Calculated properties

crystal	system	functional	remark	result
amorphous Si₃N₄ with 4.3×10¹⁴ cm⁻² NH₂ and 4.3×10¹⁴ cm⁻² NH	reaction [C5H7O2]* + HfCp2Me2 → Me* + [C5H7O2]Hf(C5H5)2Me (HfCp2Me2 = bis(cyclopentadienyl)dimethylhafnium) at a full inhibitor layer of acetylacetone (enol) (bound by Hacac + NH2* → C5H7O2* + NH3; 3.4 per nm²), slab cell with a surface area of 1.16 nm²	r2SCAN+rVV10	not checked against measurements; from a constrained structure, not a true saddle; its edge-sharing tetrahedra may be unusually reactive; one patch of a glass that a learned potential made; the slab has a lower form	transition-state energy referenced to the reactants at infinite separation 4.36 eV; activation energy Ea referenced to the adsorbed state 5.12 eV
amorphous Al₂O₃ with 7.2×10¹⁴ OH/cm²	reaction O-H* + Ru(cymene)(chd) → O-Ru(chd)(cymene·H)* (Ru(cymene)(chd) = (1,3-cyclohexadiene)(p-cymene)ruthenium), slab cell with a surface area of 1.11 nm²	rev-vdW-DF2//r2SCAN+rVV10	r2SCAN+rVV10 missed its lab check on barriers; a lower path may exist; an approximate top, which may be no true saddle; crowded by its periodic images; one patch of a glass that a learned potential made; the slab has a lower form	transition-state energy referenced to the reactants at infinite separation 0.91 eV
amorphous Ta₂O₅ with 4.7×10¹⁴ OH/cm²	reaction O-[C5H13O2Si]* + HfCl4 → O-HfCl3* + [C5H13O2Si]Cl at a full inhibitor layer of trimethoxy(propyl)silane (bound by Si(nPr)(OMe)3 + H* → SiC5H13O2* + CH4O; 1.6 per nm²), less one molecule per cell,, slab cell with a surface area of 1.27 nm²	rev-vdW-DF2//r2SCAN+rVV10	not checked against measurements; one patch of a glass that a learned potential made; the slab has a lower form	transition-state energy referenced to the reactants at infinite separation 0.93 eV; activation energy Ea referenced to the adsorbed state 2.46 eV; ΔEr for forming the adsorbed products from the non-interacting reactants -0.74 eV; overall reaction energy, separated reactants to separated products 0.12 eV
Cu(111) (clean surface)	reaction Hf(NMe2)4 → C8H23HfN4* + H* (by C-H scission; Hf(NMe2)4 = tetrakis(dimethylamido)hafnium) at a full inhibitor layer of 1,3-dimethylimidazol-2-ylidene (bound by IMe → C5H7N2* + ½ H2; 3.4 per nm²), slab cell with a surface area of 1.48 nm²	rev-vdW-DF2//r2SCAN+rVV10	not checked against measurements; its electronic state is in doubt; the inhibitors move aside, over an unknown barrier	transition-state energy referenced to the reactants at infinite separation 1.38 eV; activation energy Ea referenced to the adsorbed state 1.99 eV
amorphous SiO₂ with 4.1×10¹⁴ OH/cm²	reaction [C5H8O2]H* + RuO4 → [C5H8O2]ORuO2(OH)* at a full inhibitor layer of pivalic acid (bound by tBuCOOH + OH* → C5H9O2* + H2O; 2.8 per nm²), slab cell with a surface area of 1.45 nm²	HSE06-D3(BJ)//r2SCAN+rVV10	not checked against measurements; one patch of a glass that a learned potential made; the slab has a lower form	transition-state energy referenced to the reactants at infinite separation 0.89 eV; activation energy Ea referenced to the adsorbed state 1.48 eV; ΔEr for forming the adsorbed products from the non-interacting reactants -1.91 eV
disordered RuO2 layer on Ru(0001), with 3.8 OH per nm² (a model of ruthenium's native oxide)	reaction Ru(tmm)(CO)3 → Ru(tmm)(CO)2* + CO (Ru(tmm)(CO)3 = tricarbonyl(trimethylenemethane)ruthenium), 1.57 nm² cell	rev-vdW-DF2//r2SCAN+rVV10	r2SCAN+rVV10 missed its lab check on barriers; its electronic state is in doubt; one patch of a glass that a learned potential made; other bonds change too	transition-state energy referenced to the reactants at infinite separation 0.59 eV
bare TiN(100)	reaction [C4H12NSi]* + Mo(NMe2)4 → NMe2* + [C4H12NSi]Mo(NMe2)3* (Mo(NMe2)4 = tetrakis(dimethylamido)molybdenum) at a full inhibitor layer of bis(dimethylamino)dimethylsilane (bound by SiMe2(NMe2)2 → SiC4H12N* + C2H6N*; 1.1 per nm²), 1.78 nm² cell	r2SCAN+rVV10	not checked against measurements; a higher saddle may lie on the way; from a constrained structure, not a true saddle	transition-state energy referenced to the reactants at infinite separation 3.34 eV
Mo(110) (clean surface)	reaction MoCp2H2 → MoH(C5H5)2* + H* (MoCp2H2 = bis(cyclopentadienyl)dihydridomolybdenum) at a full inhibitor layer of aniline (bound by aniline → C6H6N* + ½ H2; 2.6 per nm²), slab cell with a surface area of 1.54 nm²	r2SCAN+rVV10	not checked against measurements; a spectator ligand has slipped on or left its metal; from a constrained structure, not a true saddle; the inhibitors move aside, over an unknown barrier	transition-state energy referenced to the reactants at infinite separation 2.20 eV; activation energy Ea referenced to the adsorbed state 2.98 eV; ΔETS, inhibited minus uninhibited surface, each at its best site 5.48 eV
hydroxylated m-ZrO₂(1̄11) surface (4.5 bridging OH/nm²)	reaction O-H* + Ru(tmm)(CO)3 → O-Ru(CO)3(tmm·H)* (Ru(tmm)(CO)3 = tricarbonyl(trimethylenemethane)ruthenium) at a full inhibitor layer of butanethiol (bound by BuSH + OH* → C4H9S* + H2O; 3.0 per nm²), slab cell with a surface area of 1.33 nm²	optB88-vdW//r2SCAN+rVV10	not checked against measurements	transition-state energy referenced to the reactants at infinite separation 0.38 eV; activation energy Ea referenced to the adsorbed state 1.33 eV; ΔETS, inhibited minus uninhibited surface, each at its best site 0.25 eV
bare W(110)	reaction MoCl5 → MoCl4* + Cl* at a full inhibitor layer of butyl(dimethylamino)dimethylsilane (bound by SiMe2(nBu)(NMe2) → SiC8H20N* + ½ H2; 2.0 per nm²), less one molecule per cell,, 1.48 nm² cell	r2SCAN+rVV10	not checked against measurements; from a constrained structure, not a true saddle	transition-state energy referenced to the reactants at infinite separation -6.39 eV; activation energy Ea referenced to the adsorbed state 0.32 eV; ΔETS, inhibited minus uninhibited surface, each at its best site 0.37 eV
Si(100)-(2×1), with one H on each dimer atom	reaction Si-H* + Ru(EtCp)(dmpd) → Si-Ru(dmpd)* + EtCpH (with further changes of bonds; Ru(EtCp)(dmpd) = (2,4-dimethylpentadienyl)(ethylcyclopentadienyl)ruthenium), 1.18 nm² cell	HSE06-D3(BJ)//r2SCAN+rVV10	r2SCAN+rVV10 missed its lab check on barriers; a lower path may exist; the saddle covers only part of the step	transition-state energy referenced to the reactants at infinite separation 0.98 eV
Co(0001) (clean surface)	reaction CoCp2 → C10H9Co* + H* (by C-H scission; CoCp2 = bis(cyclopentadienyl)cobalt) at a full inhibitor layer of aniline (bound by aniline → C6H6N* + ½ H2; 2.0 per nm²), slab cell with a surface area of 1.47 nm²	r2SCAN+rVV10	not checked against measurements; an unconfirmed saddle; the inhibitors move aside, over an unknown barrier	transition-state energy referenced to the reactants at infinite separation 0.27 eV; activation energy Ea referenced to the adsorbed state 1.00 eV; ΔETS, inhibited minus uninhibited surface, each at its best site 1.27 eV